Calculated properties

crystal  space group  method  reflectance (450 nm) [%]  reflectance (550 nm) [%]  reflectance (633 nm) [%]  reflectance (650 nm) [%]
orthorhombic Au5Ag2Pt  Pbam, #55  r²SCAN  53  59  66  67
tetragonal ordered Tl2Te0.5Se2.5  I4/m, #87  r²SCAN+rVV10  58  67  67  66
Sr2Ni3RhSn4  P-4m2  r²SCAN  43  52  58  59
trigonal Al8La3Sr  P3m1, #156  r²SCAN  63  62  61  61
G-phase Al16Ni7Zr6  -  r²SCAN  54  56  56  56
orthorhombic In2Mg5Ba  Immm, #71  r²SCAN  67  65  63  64
cubic SnCaLi2  Fm-3m, #225  r²SCAN  46  44  41  41
rhombohedral nickel  R-3m, #166  r²SCAN  68  69  71  72
monoclinic RhAuTe4  P2/m, #10  r²SCAN+rVV10  53  58  56  55
CaAu5Zn  I-4m2  r²SCAN  56  71  72  71
ScAuGa  Pnma  r²SCAN  43  47  49  50
La2PdZn3  Fmmm  r²SCAN  46  63  69  71
tetragonal MnNbTa4  P4/mmm, #123  r²SCAN  55  57  58  58
trigonal Zr8C3N3S2  P-3m1, #164  r²SCAN  37  57  60  62
YAg2Ge2  I4/mmm  r²SCAN  47  46  48  49
hexagonal In3Pt2NiMg3  P-62m, #189  r²SCAN  57  68  71  71
tetragonal CuNi2La2  P4/mbm, #127  r²SCAN  56  59  61  61
ScMnRuSi2  I-4m2  r²SCAN  49  50  54  54
cubic SnPtZr6  Pm-3, #200  r²SCAN  58  69  74  74
monoclinic Zn5Cu4Si  C2/m, #12  r²SCAN  64  68  70  71
Ba2Zn4Ga3Sn  P-4m2  r²SCAN  55  53  53  53
hexagonal Zn3Ni2Hf3  P-62m, #189  r²SCAN  52  54  58  58
Nb5V2Mo4  C2/m  r²SCAN  58  61  61  62
orthorhombic Hg2TeI  Ima2, #46  r²SCAN+rVV10  35  32  32  32
orthorhombic WTiB  Fmmm, #69  r²SCAN  52  55  52  52
orthorhombic Rh2LaAs  Cmcm, #63  r²SCAN  49  51  49  50
cubic RhRuTaSc  F-43m, #216  r²SCAN  44  43  48  49
hexagonal InNi3Ge2  P6/mmm, #191  r²SCAN  35  57  62  62
orthorhombic Pt2W  Cmcm, #63  r²SCAN  61  57  55  55
orthorhombic CuBaSi2  Pmmn, #59  r²SCAN  49  47  41  40
tetragonal NiFe3  P4/mmm, #123  r²SCAN  58  61  57  58
cubic Rh3La2Sb2  I213, #199  r²SCAN  40  45  48  49